## α-AlF$_3$(01$\bar{1}$2) with an added AlF$_3$ monomer, reaction AlH2* + F* → AlH2F(g) at the added Al atom (originally bonded to 5 F), surface unit cell of 1.92 nm²
RPBE//r2SCAN+rVV10 results
remark: not checked against measurements; a state may be metastable
E$_{des}$(etch product): 1.55 eV

## β-ZrF$_4$ (100) facet, reaction Zr(CF3COO)4* → Zr vacancy + Zr(CF3COO)4(g) at a top Zr atom (originally bonded to 6 F), surface unit cell of 1.54 nm²
HSE06-D3(BJ)//r2SCAN+rVV10 results
remark: not checked against measurements; a state may be metastable
E$_{des}$(etch product): 3.82 eV

## fluorinated wz-ZnO(10$\bar{1}$0), 11.9 F nm⁻², reaction Zn(OiPr)2* → Zn vacancy + Zn(OiPr)2(g) at a top Zn atom (originally bonded to 4 F and 1 O), surface unit cell of 1.34 nm²
HSE06-D3(BJ)//r2SCAN+rVV10 results
remark: not checked against measurements; the surface is metastable, as it has a lower form
E$_{des}$(etch product): 3.54 eV

## fluorinated β-Ga$_2$O$_3$(010), θ(F) = 11.6 nm⁻², reaction Ga(acac)2* + F* → Ga vacancy + GaF(acac)2(g) at a top Ga atom (originally bonded to 3 F and 2 O), surface unit cell of 1.37 nm²
ωB97M-V//r2SCAN+rVV10 results
remark: not checked against measurements; a state may be metastable; the surface is metastable, as it has a lower form
E$_{des}$(etch product): 5.21 eV

## amorphous Al2O3 with 7.2 F per nm², reaction Al(OCH3)* + 2 F* → Al vacancy + AlF2(OCH3)(g) at a top Al atom (originally bonded to 2 O and 2 F), 1.11 nm² cell
ωB97M-V//r2SCAN+rVV10 results
remark: not checked against measurements; one patch of a glass that a learned potential made; the surface is metastable, as it has a lower form
E$_{des}$(etch product): 3.57 eV

## a-HfO$_2$ with 6.7 F/nm², reaction HfBr3* + F* → Hf vacancy + HfFBr3(g) at a top Hf atom (originally bonded to 5 F and 1 O), surface unit cell of 1.19 nm²
RPBE//r2SCAN+rVV10 results
remark: not checked against measurements; a state may be metastable; one patch of a glass that a learned potential made; the surface is metastable, as it has a lower form
E$_{des}$(etch product): 0.95 eV

## NiCl$_2$(10$\bar{1}$4) slab, reaction Ni(NMe3)* + 2 Cl* → Ni vacancy + NiCl2(NMe3)(g) at a top Ni atom (originally bonded to 5 Cl), surface unit cell of 1.44 nm²
rev-vdW-DF2//r2SCAN+rVV10 results
remark: not checked against measurements
E$_{des}$(etch product): 2.73 eV

## bare bixbyite In2O3(111), reaction InCl3(NH3)* + 3 H* (on O) → In vacancy holding 3 H + InCl3(NH3)(g) at a top In atom (originally bonded to 5 O), 1.78 nm² cell
RPBE//r2SCAN+rVV10 results
remark: not checked against measurements; a state may be metastable; the last uptake includes an O atom's return to its site
E$_{des}$(etch product): 1.13 eV

## β-ZrF$_4$ (100) facet, reaction ZrI2* + 2 F* → Zr vacancy + ZrF2I2(g) at a top Zr atom (originally bonded to 6 F), surface unit cell of 1.54 nm²
r2SCAN+rVV10 results
remark: not checked against measurements
E$_{des}$(etch product): 3.29 eV

## InF$_3$(01$\bar{1}$2) slab, reaction In(C2H5)* + 2 F* → In vacancy + InF2(C2H5)(g) at a top In atom (originally bonded to 6 F), surface unit cell of 1.17 nm²
RPBE//r2SCAN+rVV10 results
remark: not checked against measurements; a state may be metastable
E$_{des}$(etch product): 2.13 eV

## HfF$_4$(100) plus one HfF$_4$ unit, reaction Hf(PMe3)* + 4 F* → HfF4(PMe3)(g) at the added Hf atom (originally bonded to 6 F), surface unit cell of 1.52 nm²
r2SCAN+rVV10 results
remark: not checked against measurements
E$_{des}$(etch product): 2.71 eV